{"compound": "cubic BAs", "space_group": "F-43m", "system": "C on As's site next to a vacancy of B, in its lowest form at each charge", "method": "HSE", "remark": "the spin is unsure; not checked against measurements", "ε(0/-1) − E_VBM at ΔV/V = -1.5% (hydrostatic) [eV]": 0.620, "ε(0/-1) − E_VBM at ΔV/V = +1.5% (hydrostatic) [eV]": 0.614, "(0/-1) transition level above the valence band maximum under -2% biaxial (001) in-plane strain, for the lowest-energy orientation [eV]": 0.527, "(0/-1) transition level above the valence band maximum under +2% biaxial (001) in-plane strain, for the lowest-energy orientation [eV]": 0.426, "ε(0/-1) − E_VBM for the lowest-energy orientation under [110] uniaxial stress at -1% strain [eV]": 0.534, "ε(0/-1) − E_VBM for the lowest-energy orientation under [110] uniaxial stress at +1% strain [eV]": 0.558}
{"compound": "alpha-alumina", "space_group": "No. 167", "system": "O(i)-Hf(Al), most favourable atomic arrangement for each defect charge", "method": "HSE", "remark": "the supercell may bias an open shell's anisotropy; not checked against measurements", "ε(+2/+1) − E_VBM at ΔV/V = -1.5% (hydrostatic) [eV]": 0.536, "ε(+2/+1) − E_VBM at ΔV/V = +1.5% (hydrostatic) [eV]": 0.572, "thermodynamic transition level ε(+2/+1) relative to the valence band maximum under -2% biaxial strain in the (001) plane [eV]": 0.428, "thermodynamic transition level ε(+2/+1) relative to the valence band maximum under +2% biaxial strain in the (001) plane [eV]": 0.475, "ε(+2/+1) − E_VBM for the lowest-energy orientation under [100] uniaxial stress at -1% strain [eV]": 0.437, "ε(+2/+1) − E_VBM for the lowest-energy orientation under [100] uniaxial stress at +1% strain [eV]": 0.436}
{"compound": "low quartz (silica)", "system": "O(i)-Hf(Si), most favourable atomic arrangement for each defect charge", "method": "HSE", "remark": "the supercell may bias an open shell's anisotropy; not checked against measurements", "ε(0/-1) − E_VBM at ΔV/V = -1.5% (hydrostatic) [eV]": 3.540, "ε(0/-1) − E_VBM at ΔV/V = +1.5% (hydrostatic) [eV]": 3.522, "thermodynamic transition level ε(0/-1) relative to the valence band maximum under -2% biaxial strain in the (001) plane [eV]": 3.588, "thermodynamic transition level ε(0/-1) relative to the valence band maximum under +2% biaxial strain in the (001) plane [eV]": 3.470, "ε(0/-1) − E_VBM for the lowest-energy orientation under [100] uniaxial stress at -1% strain [eV]": 3.526, "ε(0/-1) − E_VBM for the lowest-energy orientation under [100] uniaxial stress at +1% strain [eV]": 3.499}
{"compound": "zinc-blende ZnSe", "space_group": "F-43m", "system": "vacancy of Se next to a vacancy of Zn, in its lowest form at each charge", "method": "HSE", "remark": "not checked against measurements", "ε(+1/0) − E_VBM at ΔV/V = -1.5% (hydrostatic) [eV]": 0.064, "ε(+1/0) − E_VBM at ΔV/V = +1.5% (hydrostatic) [eV]": 0.125, "(+1/0) transition level above the valence band maximum under +2% biaxial (001) in-plane strain, for the lowest-energy orientation [eV]": 0.073, "ε(+1/0) − E_VBM for the lowest-energy orientation under [110] uniaxial stress at -1% strain [eV]": 0.054, "ε(+1/0) − E_VBM for the lowest-energy orientation under [110] uniaxial stress at +1% strain [eV]": 0.092}